DFT results

trigonal barium disilicide, +0.75% (0001) biaxial strain
functional: r2SCAN meta-GGA
ab-plane ρ × λ: 25.69 10⁻¹⁶ Ω m²
ρλ product along [001]: 34.22 10⁻¹⁶ Ω m²
strain energy Es: 1.160 meV atom⁻¹
⟨σ∥⟩ (tension positive): 0.975 GPa

Pt2Ag (P-3m1)
functional: r2SCAN meta-GGA
ab-plane ρ × λ: 5.412 10⁻¹⁶ Ω m²
ρλ product along [001]: 10.21 10⁻¹⁶ Ω m²

WRuNi2 (I-4m2)
functional: r2SCAN meta-GGA
ab-plane ρ × λ: 11.92 10⁻¹⁶ Ω m²
ρλ product along [001]: 7.739 10⁻¹⁶ Ω m²

Sc3NiCu2 (P4/mmm)
functional: DFT (PBEsol)
ab-plane ρ × λ: 8.217 10⁻¹⁶ Ω m²
ρλ product along [001]: 10.66 10⁻¹⁶ Ω m²
Poisson's ratio (Hill): 0.314
isotropic aggregate VP: 5.465 km s⁻¹
speed of sound (shear waves, polycrystal): 2.847 km s⁻¹
Debye temperature derived from elastic moduli: 375.8 K

MoCuZn2 (P4/mmm)
functional: r2SCAN meta-GGA
ab-plane ρ × λ: 10.13 10⁻¹⁶ Ω m²
ρλ product along [001]: 12.23 10⁻¹⁶ Ω m²

BaIrNiAu (R3m), same cell size and shape as BaIrNiCu
functional: r2SCAN meta-GGA
ab-plane ρ × λ: 17.36 10⁻¹⁶ Ω m²
ρλ product along [001]: 68.50 10⁻¹⁶ Ω m²

MgCuGa (I4mm), same cell size and shape as MgPdGa
functional: r2SCAN meta-GGA
ab-plane ρ × λ: 8.219 10⁻¹⁶ Ω m²
ρλ product along [001]: 11.68 10⁻¹⁶ Ω m²

Zr2Ru (I4/mmm)
functional: vdW-DF-cx
ab-plane ρ × λ: 7.717 10⁻¹⁶ Ω m²
ρλ product along [001]: 19.17 10⁻¹⁶ Ω m²

Ca2Pt3Cu (R-3m)
functional: DFT (PBEsol)
ab-plane ρ × λ: 13.25 10⁻¹⁶ Ω m²
ρλ product along [001]: 14.17 10⁻¹⁶ Ω m²
Poisson's ratio (Hill): 0.308
isotropic aggregate VP: 4.295 km s⁻¹
speed of sound (shear waves, polycrystal): 2.261 km s⁻¹
Debye temperature derived from elastic moduli: 289.0 K

CdSc2InN (P4/mmm)
functional: DFT (PBEsol)
ab-plane ρ × λ: 15.95 10⁻¹⁶ Ω m²
ρλ product along [001]: 18.21 10⁻¹⁶ Ω m²
Poisson's ratio (Hill): 0.245
isotropic aggregate VP: 5.400 km s⁻¹
speed of sound (shear waves, polycrystal): 3.137 km s⁻¹
Debye temperature derived from elastic moduli: 397.4 K

D022 TaNi3
functional: r2SCAN meta-GGA
ab-plane ρ × λ: 12.71 10⁻¹⁶ Ω m²
ρλ product along [001]: 14.68 10⁻¹⁶ Ω m²

BaMgCu2 (R-3m), same cell size and shape as BaMgAu2
functional: DFT (PBEsol)
ab-plane ρ × λ: 13.06 10⁻¹⁶ Ω m²
ρλ product along [001]: 23.33 10⁻¹⁶ Ω m²